Nb₃O₁₀RbSr₂ (No. 127) / DFT-r2SCAN / shear modulus: 37 GPa / Young's modulus: 98 GPa
BaIn₂P₂ (No. 194) / r2SCAN+rVV10 / shear modulus: 35 GPa / Young's modulus: 87 GPa
NbTa₇W₄ (No. 71) / r2SCAN+rVV10 / shear modulus: 71 GPa / Young's modulus: 194 GPa
Ag3NiO6 (P2/m) / DFT-r2SCAN / shear modulus: 30 GPa / Young's modulus: 83 GPa
ThCu4Au (F-43m) / DFT-r2SCAN / shear modulus: 44 GPa / Young's modulus: 120 GPa
TiTaSbO6 (P-1) / r2SCAN+U / shear modulus: 69 GPa / Young's modulus: 174 GPa
AgZnInTe3 (Cm) / r2SCAN+rVV10 / shear modulus: 16 GPa / Young's modulus: 44 GPa
C₄Co₄Na₁₂NbO₂₈P₃ (No. 1) / r2SCAN+U / shear modulus: 23 GPa / Young's modulus: 62 GPa
B₄C₁₆HfN₁₆Zn (No. 164) / r2SCAN+rVV10 / shear modulus: 8 GPa / Young's modulus: 22 GPa
LaZnTl (P63/mmc) / DFT-r2SCAN / shear modulus: 41 GPa / Young's modulus: 99 GPa
manganese germanium nitride (MnGeN₂) (No. 33) / DFT-r2SCAN / shear modulus: 76 GPa / Young's modulus: 198 GPa
W11Al4 (P42/mnm) / DFT-r2SCAN / shear modulus: 144 GPa / Young's modulus: 365 GPa
Pd3HgPbSe2 (R-3m) / DFT-r2SCAN / shear modulus: 23 GPa / Young's modulus: 62 GPa
CaO₆Sr₅ (No. 12) / DFT-r2SCAN / shear modulus: 62 GPa / Young's modulus: 153 GPa
Cd₄SSe₃ (No. 31) / DFT-r2SCAN / shear modulus: 15 GPa / Young's modulus: 42 GPa
As₄SSe₂ (No. 166) / r2SCAN+D4 / shear modulus: 23 GPa / Young's modulus: 56 GPa
PtZn₅Zr (No. 123) / DFT-r2SCAN / shear modulus: 50 GPa / Young's modulus: 130 GPa
ferroelectric lithium tantalate (No. 161) / DFT-r2SCAN / shear modulus: 93 GPa / Young's modulus: 226 GPa [lab value: shear modulus = 92.02 GPa (trigonal, 298 K, Hill average of measured adiabatic single-crystal elastic constants), Young's modulus = 200 GPa (approximate value)]
Na₂O₆SiTe (No. 146) / DFT-r2SCAN / shear modulus: 56 GPa / Young's modulus: 143 GPa
TmPtGa (Pnma) / DFT-r2SCAN / shear modulus: 36 GPa / Young's modulus: 100 GPa
double perovskite Ca₂FeO₆Re / DFT-r2SCAN / shear modulus: 74 GPa / Young's modulus: 195 GPa
C₁₆Nb₈PtTa₇ (No. 2) / DFT-r2SCAN / shear modulus: 191 GPa / Young's modulus: 475 GPa
Al₂Fe₃Ge (No. 194) / DFT-r2SCAN / shear modulus: 75 GPa / Young's modulus: 192 GPa
magnesium heptaboride (MgB₇) (No. 74) / r2SCAN+rVV10 / shear modulus: 196 GPa / Young's modulus: 439 GPa
Ga2GeS (I-42d) / DFT-r2SCAN / shear modulus: 38 GPa / Young's modulus: 96 GPa
arsenopyrite-type RuSbTe (P21/c) / r2SCAN+rVV10 / shear modulus: 83 GPa / Young's modulus: 203 GPa
Cs2NaGaP2 (Ibam) / DFT-r2SCAN / shear modulus: 14 GPa / Young's modulus: 35 GPa
Ba2Ir2Sn (C2/c) / DFT-r2SCAN / shear modulus: 28 GPa / Young's modulus: 74 GPa
GeLiSbSe₃ (No. 156) / r2SCAN+rVV10 / shear modulus: 25 GPa / Young's modulus: 64 GPa
Co₂Nb₄PtSe₁₂ (No. 12) / r2SCAN+rVV10 / shear modulus: 19 GPa / Young's modulus: 49 GPa
nickel sulphate (NiSO₄) (No. 63) / DFT-r2SCAN / shear modulus: 60 GPa / Young's modulus: 148 GPa
Sb₉V₆Zr₂ (No. 129) / DFT-PBEsol / shear modulus: 62 GPa / Young's modulus: 156 GPa